{"compound": "Hg3HfSe2F6", "space_group": "P-3m1", "method": "r2SCAN shifted to the HSE06 gap", "refractive index at long wavelengths": 2.03, "electronic permittivity": 4.10, "refractive index at 589 nm": 2.10, "birefringence at long wavelengths": 0.094, "birefringence at 589 nm": 0.106, "Abbe number": 20}
{"compound": "Sr2Pd4Ga3Si", "space_group": "P-4m2", "method": "r²SCAN", "shear modulus [GPa]": 22.4, "Young's modulus [GPa]": 62.0, "Poisson ratio": 0.39, "density [g/cm³]": 7.10, "hydrostatic bulk modulus [GPa]": 90.4, "universal anisotropy index": 2.1}
{"compound": "triclinic ZnS2O6·6H2O", "space_group": "#2", "method": "r2SCAN+rVV10", "mean Bader basin volume (Zn) [Å³]": 8.6, "mean Bader basin volume (H) [Å³]": 1.9, "mean Bader basin volume (S) [Å³]": 5.6, "mean Bader basin volume (O) [Å³]": 18.2}
{"compound": "Ag7Se3S", "space_group": "Cm", "method": "r²SCAN", "mean Bader basin volume (Ag) [Å³]": 20.4, "mean Bader basin volume (Se) [Å³]": 25.6, "mean Bader basin volume (S) [Å³]": 22.6}
{"compound": "orthorhombic Gd1 In2 Ni1", "space_group": "#63", "method": "r²SCAN", "resistivity times mean free path along worst axis [×10⁻¹⁶ Ω m²]": 21.2, "spin polarisation of current [%]": -16}
{"compound": "orthorhombic terbium tritelluride", "space_group": "#63", "method": "r2SCAN+rVV10", "states at the Fermi level per eV per atom of its element (Tb 5d)": 0.037, "states at the Fermi level per eV per atom of its element (Te 5s)": 0.017, "states at the Fermi level per eV per atom of its element (Te 5p)": 0.23}
{"compound": "hexagonal Pt1 Sc1 Si1", "space_group": "#189", "method": "r²SCAN", "interband ε2 (3 eV)": 12, "interband ε2 (5 eV)": 11}
{"compound": "monoclinic Cl4 Mn1 Zn1", "space_group": "#10", "method": "r2SCAN+U+rVV10", "hole mass (along b) [m_e]": 1.2, "hole mass (along c) [m_e]": 19}
{"compound": "orthorhombic Al4 Ca1 La1 Ni2", "space_group": "#38", "method": "r²SCAN", "formation energy [eV/atom]": -0.5}
{"compound": "orthorhombic Ag5 As1 Cl2 Se4", "space_group": "#38", "method": "HSE06", "calculated band gap [eV]": 1.4}
{"compound": "rhombohedral Pu1 Se8 Tl4 Y3", "space_group": "#166", "method": "r2SCAN+rVV10", "mean Bader basin volume (Tl) [Å³]": 30.6, "mean Bader basin volume (Y) [Å³]": 15.4, "mean Bader basin volume (Pu) [Å³]": 21.4, "mean Bader basin volume (Se) [Å³]": 34.0}
{"compound": "monoclinic Cr1 Cs2 Rh1 S4", "space_group": "#15", "method": "r2SCAN+rVV10", "mean electron effective mass [m_e]": 10.00}